Computed values

Formula & System & Functional & Remark & Lower limit of log10 of the uptake rate on Ru(0001) over that on SiOCH (150 °C) & Upper limit of log10 of the uptake rate on Ru(0001) over that on SiOCH (150 °C) \\
\hline
bare Ru(0001) versus methylated amorphous SiO2 (a model of SiOCH), with 2.8 Si-CH3 and 1.4 OH per nm² & initial uptake of bis(ethylcyclopentadienyl)ruthenium after the inhibitor diethyl sulfide (100 Pa; a full layer wherever it stays), precursor at 10 Pa & transition-state theory on optB88-vdW//r2SCAN+rVV10 (no better than guessing on published processes) & r2SCAN+rVV10 missed its lab check on sticking probabilities; first steps on ideal surfaces, not a film's selectivity; one patch of a glass that a learned potential made; the limits are for a further step that takes 1 s or no time; the slab may have a lower form; this approach missed its lab check on selectivity; uptake on Ru(0001) is rough; uptake on SiOCH may be too high & 6.0 & 9.7 \\